Computed values

formula	space group	system	experiment	method	remark	result
MgWIr2	P4/mmm	-	-	r2SCAN	-	E_f -0.38 eV/atom
Zn2SnO4	P4122	temperature: 300	-	r2SCAN+rVV10	-	c-axis κ_lat at room temperature from first-principles Boltzmann transport (r²SCAN) 10.44 W/m·K
chalcopyrite AgGaTe2	-	-	band gap = 1.32 eV (chalcopyrite, 298 K, direct), band gap = 1.31 eV (chalcopyrite, 300 K, direct)	HSE06	-	calculated smallest direct band-gap energy Eg,dir 1.18 eV; calculated band-gap energy (incl. SOC) 0.96 eV
Y3ZrN4	Cmmm	-	-	r2SCAN	-	electrical resistivity due to phonon scattering at room temperature in the direction of highest conductivity, calculated with r²SCAN 16.22 uOhm cm; resistivity anisotropy ρ_max/ρ_min (r2SCAN) 1.03; Ziman resistivity ρe-ph at T = 77 K (r²SCAN) 0.97 uOhm cm; phonon-limited (1/ρ)(dρ/dT) at room temperature from r2SCAN 0.468 % per K; τ_Drude (300 K, r2SCAN) 12.9 fs; intraband plasma energy at the r2SCAN level 4.80 eV
Sc3Cu2Ga	P-3m1	(01-12) slab	-	r2SCAN	-	vacuum work function 3.34 eV
Na4GaAl2Si3O12Cl	Cc	(010) surface	-	r2SCAN	-	IP 6.08 eV
InGaAl2O6	C2/c	-	-	a model fitted to full electron-phonon transport (PBEsol, on bands fitted to HSE06's)	not converged	maximum p-type power factor (direction-averaged, from a model fitted to full matrix elements) 2.0 μW/(cm K²)
V2ZnC	P63/mmc	-	-	r2SCAN	-	r2SCAN electron-phonon resistivity at room temperature in the lowest-resistivity direction, including any SOC correction 56.11 uOhm cm